First-principles data

When Zr2TiGeO8 in I-4 is calculated with HSE06 hybrid DFT, the computed E_g (direct) is 5.19 eV.
When ScSiSe3 in P-31m is calculated with r2SCAN+rVV10, the modulus of rigidity is 20 GPa and the Young modulus is 49 GPa.